According to r²SCAN, molybdenum impurity at the CSL Σ3 (112)[1-10] symmetric tilt boundary in face-centred cubic rhodium (X_Rh substitutional at the GB, distance to GB plane 1.4 Å, one X atom per 0.71 nm²) (remark: this method missed its lab check) has a segregation energy from a substitutional site in bulk Rh (negative if bound) of 0.06 eV.